r2SCAN predicts that the (100) surface plane of tetragonal ScCu3 (I4/mmm, No. 139) has a surface energy of 1.5 J/m2.

r2SCAN+U+rVV10 predicts that fairfieldite (Ca2Mn(PO4)2·2H2O) has a G of 43 GPa and a Young's modulus of 112 GPa.

r2SCAN predicts that tetragonal CaRuBi (P4/nmm, No. 129) (elements: metals) has a minimum anti-site pair energy of 2.57 eV.

r2SCAN+U+rVV10 predicts that trigonal Ni7VO16 (P-3m1, No. 164) has a G of 48 GPa and a Young's modulus of 121 GPa.

the study of doping limits (r2SCAN, against HSE06's band edges) predicts that rhombohedral CdInSbTe (R3m, No. 160) has an n-type Fermi-level pinning position below the conduction band edge of -0.41 eV and a lowest Fermi level attainable by p-type doping, referenced to the VBM of 0.02 eV.

r2SCAN+rVV10 gives hexagonal K6ZnSe4 (P63mc, No. 186) a net magnetization of 0.0 μB/atom.

r2SCAN+rVV10 predicts that the (331) surface of AuIn2 (Fm-3m) has a surface energy of 0.9 J/m2.

r2SCAN+U with 3.5 eV on V predicts that the (201) surface plane of orthorhombic TiV2O4 (Cmmm, No. 65) (on: cation, u: V 3.5) has an energy change upon CO adsorption on a metal or metalloid ion of -0.68 eV, an energy change upon H2O adsorption on a metal or metalloid ion of -0.79 eV and a cation-site adsorption energy of CO relative to that of H2O of 0.11 eV.

r2SCAN gives rhombohedral Ba4PtO6 (R-3c, No. 167) a r2SCAN high-frequency relative permittivity of 4.55.

r2SCAN+D4 gives trigonal AsTe (P-3m1, No. 164) a net magnetization of 0.0 μB/atom.

r2SCAN gives tetragonal Li2(BF4)F (I41/amd, No. 141) a density of 2.51 g/cm3, an energy above the convex hull of competing phases of 24 meV per atom and an atomization energy per atom of 4.83 eV/atom.

r2SCAN predicts that orthorhombic LaTaN3 (Imma, No. 74) has a net magnetization of 0.2 μB/atom.

r2SCAN predicts that Y4MgAg3 (Pmmm) has a computed electronic band gap of 0.0 eV.

r2SCANh predicts that monoclinic PbZn11W12O48 (C2, No. 5) has a formation energy from the elements of -2.1 eV/atom.

PET-MAD, on structures that it relaxed and DFT didn't predicts that the (100) surface plane of antiperovskite Ti3AlN (remark: on the TiAl side of (100), O next to Ti, H to Al and Ti) has a H2O dissociation final-state energy EFS (adjacent fragments, ML potential energies and geometries) of -1.47 eV.

r2SCAN predicts that monoclinic SiSe (P21/c, No. 14) has a density of 3.46 g/cm3, an energy above the convex hull of competing phases of 53 meV per atom and an atomization energy per atom of 3.94 eV/atom.

r2SCAN+rVV10 gives monoclinic Ag2HgSnTe2S2 (C2, No. 5) a density of 6.25 g/cm3, an energy above the convex hull of competing phases of 69 meV per atom and an atomization energy per atom of 2.91 eV/atom.

G0W0 with spin-orbit coupling gives monoclinic BiAl(BO3)2 (C2, No. 5) a computed electronic band gap of 6.4 eV.

r2SCAN gives orthorhombic Sr2BeP2 (Cmc21, No. 36) an average volume per atom of 25 Å³/atom.

r2SCANh gives monoclinic LiCu15Mo8O32 (C2, No. 5) a formation energy from the elements of -1.4 eV/atom.

r2SCAN+rVV10 predicts that Ag3MnF7 (P4/mbm) has a density of 6.03 g/cm3, an energy above the convex hull of competing phases of 38 meV per atom and an atomization energy per atom of 3.62 eV/atom.

r2SCAN predicts that cubic CaFe31 (Fm-3m, No. 225) has a density of 7.55 g/cm3, an energy above the convex hull of competing phases of 107 meV per atom, an atomization energy per atom of 4.48 eV/atom and an electronic density of states at the Fermi level N(EF) of 0.75 per eV per atom.

r2SCAN gives the (0001) surface of Nb4Au (R-3m) a surface energy of 2.0 J/m2.

the study of a defect (r2SCAN, against HSE06's band edges) gives interstitial Mg in monoclinic Cu2GeS3 (Cc) a ΔHf of the defect at EF = E_VBM + Eg/2 in its most favorable growth limit of 2.84 eV and an interstitial E_f at EF = Eg/2 (elemental chemical potential) of -0.05 eV.

r2SCAN predicts that tetragonal YOs2Si2 (I4/mmm, No. 139) has a G of 93 GPa and a Young's modulus of 236 GPa.

r2SCAN predicts that the (100) surface of rock-salt TaC (Fm-3m) (remark: on (100), N next to Ta, H to C and Ta) has an Ea(NH3* dissociation, r2SCAN) of 1.21 eV, a r2SCAN E_act for surface dissociation of NH3 (gas-phase initial state) of 0.33 eV and a TS energy for NH3 bond scission calculated with the r2SCAN meta-GGA of 0.327 eV.

r2SCAN+rVV10 gives BaAg2Te2 (Pnma) a formation energy from the elements of -0.9 eV/atom.

r2SCAN gives rhombohedral MgZrNiZn3 (R3m, No. 160) a net magnetization of 0.0 μB/atom.

HSE06, as a correction to r2SCAN+rVV10 predicts that the (100) surface plane of cubic Ge3P4 (P-43m, No. 215) has an ionization potential from the HSE06 hybrid functional of 5.41 eV and an electron affinity χ calculated with HSE06 of 4.69 eV.

r2SCAN+rVV10 predicts that the (02-21) surface plane of rhombohedral Cs4BaI6 (R-3c, No. 167) has a surface energy of 0.2 J/m2.

HSE06 with spin-orbit coupling gives rock salt CdO a minimum direct gap minus fundamental gap from HSE06 with spin-orbit coupling of 1.36 eV and a decrease in the HSE06 bandgap on including SOC of 0.02 eV.

an estimate of Ce³⁺'s light (r2SCAN+U ΔSCF and a learned potential's force constants, scaled to measurement) gives tetragonal BaCdCl4 (I41/a, No. 88) an estimated Ce³⁺ 5d–4f photoluminescence (PL) energy of 3.69 eV.